H-terminated Si(110) (one H per top Si atom) with 7.2 H per nm² replaced by Cl, reaction H(surface) + HCl(g) → Cl(surface) + H2(g), 1.25 nm² cell by r2SCAN+rVV10 (remark: this method missed its lab check on metals) -> mean ΔE_rxn from zero up to this coverage -0.72 eV, coverage-averaged reaction energy, 4.8 nm⁻² → this coverage -0.54 eV
initially bare Al(100), after adsorbing 9.4 O per nm², reaction 1/2 O2(g) → O(surface), 1.27 nm² cell by r2SCAN+rVV10 (remark: this method missed its lab check; a rebuilt layer, which a real surface needn't reach) -> mean ΔE_rxn from zero up to this coverage -4.94 eV, coverage-averaged reaction energy, 6.3 nm⁻² → this coverage -5.19 eV
initially unpassivated copper (100) surface with iodine adsorbed to an areal density of 3.9 atoms/nm², reaction HI(g) → I(surface) + 1/2 H2(g), 1.01 nm² cell by RPBE//r2SCAN+rVV10 (remark: r2SCAN+rVV10 missed its lab check) -> mean ΔE_rxn from zero up to this coverage -1.38 eV
a-HfO2 (initially 6.7 OH/nm²) with 0.8 OH/nm² replaced by F, reaction OH(surface) + HF(g) → F(surface) + H2O(g), 1.20 nm² cell by HSE06//r2SCAN+rVV10 (remark: not checked against measurements; one patch of a glass that a learned potential made) -> mean ΔE_rxn from zero up to this coverage -0.77 eV
molybdenum (110) surface with a half-monolayer (2×1) oxygen overlayer in threefold hollow sites, after adsorption of 7.2 chlorine atoms per square nanometer, reaction 1/2 Cl2(g) → Cl(surface), 1.12 nm² cell by rev-vdW-DF2//r2SCAN+rVV10 (remark: r2SCAN+rVV10 missed its lab check; a rebuilt layer, which a real surface needn't reach) -> mean ΔE_rxn from zero up to this coverage -1.94 eV, coverage-averaged reaction energy, 3.6 nm⁻² → this coverage -1.44 eV
initially bare β-Si3N4(10-10), after adsorbing 9.1 Cl per nm², reaction HCl(g) → Cl(surface) + 1/2 H2(g), 1.32 nm² cell by HSE06//r2SCAN+rVV10 (remark: not checked against measurements; a rebuilt layer, which a real surface needn't reach) -> mean ΔE_rxn from zero up to this coverage -0.52 eV
initially bare Ru(0001), after adsorbing 7.9 S per nm², reaction H2S(g) → S(surface) + H2(g), 0.76 nm² cell by r2SCAN+rVV10 (remark: this method missed its lab check) -> mean ΔE_rxn from zero up to this coverage -2.36 eV